Computed values

- m-HfO2, sodium incorporated on the hafnium sublattice (Na_Hf), spin state with total moment 1 μB for defect charge 0 and 0 μB for defect charge -1, metastable form of the defect at charge -1: DD-r2SCAN transition level ε(-1/0) measured from the VBM 1.98 eV, transition level ε(-1/0) measured down from the CBM 4.60 eV